First-principles data

| compound | symmetry | theory | remark | result |
|---|---|---|---|---|
| Sr2AgHfS5 | Cmc2_1, #36 | r²SCAN | metallic, and in good metals electrons carry most of the heat | Pugh ratio (K/G) 2.13; longitudinal sound velocity 4.09 km s⁻¹; shear-wave speed cs 2.20 km s⁻¹; Debye velocity 2.45 km s⁻¹; T_Debye 256 K; minimum lattice thermal conductivity 0.58 W/m-K |
| PtAg3 | C2/m, #12 | r²SCAN | - | volume 16.6 Å^3/atom |
| Sr5Al4 | C2/m, #12 | r²SCAN | - | CIELAB lightness 77; a* 0.00; CIELAB b* 7; metric chroma C*ab 7 |
| La2Pd4CuZn3 | P-4m2, #115 | r²SCAN | - | bulk elastic modulus 102 GPa |
| CrAl8 | I4/mmm, #139 | r²SCAN | - | E_f -0.03 eV atom⁻¹ |
| Rh5Al2Si | Pbam, #55 | r²SCAN | - | CIELAB lightness 82; a* -2; CIELAB b* 0.00; metric chroma C*ab 2 |
| CaIr4Bi12 | Im-3 | r2SCAN+rVV10 | - | ε2^inter(0.5 eV) 40; ε2^inter(0.75 eV) 21; ε2^inter(1 eV) 23; ε2^inter(1.25 eV) 30; ε2^inter(1.5 eV) 40; ε2^inter(2 eV) 31 |
| FrLi2As | Pmmn, #59 | r2SCAN+rVV10 | - | n(As 4s) per atom summed over filled states 1.7; occupied As 4s band center relative to the valence band maximum -9.24 eV; n(As 4p) per atom summed over filled states 4.9; occupied As 4p band center relative to the valence band maximum -1.10 eV |
| Pb2VO(SeO3)3 | P2_1/c, #14 | HSE06 | - | calculated band-gap energy 3.57 eV |
| Pd2Ag3Au4 | C2/m, #12 | r²SCAN | - | N(EF) including spin-orbit coupling 0.29 per eV per atom |
| NbVGeC | P-3m1, #164 | r²SCAN | - | electronic DOS at the Fermi energy 0.50 per eV per atom |
| Mg6Zn5Al | Cmmm | r²SCAN | - | width of the energy range where the principal components of Re ε differ in sign 0.00 eV; avg. Im ε_inter for λ from 800 to 2500 nm 56 |
| Gd2UO6 | Immm | r²SCAN | - | Bader volume averaged over Gd sites 13.8 Å^3; Bader volume averaged over U sites 13.8 Å^3; Bader volume averaged over O sites 12.4 Å^3 |
| ScPd8Ga2 | C2/m, #12 | r²SCAN | - | real permittivity ε′ at 633 nm -4.6; imaginary part of the dielectric function at 633 nm 19 |
| CaLaAg4Si4 | P4/mmm, #123 | r²SCAN | - | bare plasma frequency ωpl 4.27 eV; √⟨v_F²⟩ 7.17 ×10⁵ m/s; ρ0 × λ 20.3 ×10⁻¹⁶ Ω m²; lowest free-carrier plasma energy 3.93 eV; ωp,max 4.42 eV; resistivity scaling figure of merit ρλ for the best axis 19.4 ×10⁻¹⁶ Ω m² |
| Na10YbSn12 | I-43m, #217 | r²SCAN | - | n(Sn 5p) per atom summed over filled states 3.0; occupied Sn 5p band center relative to the valence band maximum -2.03 eV |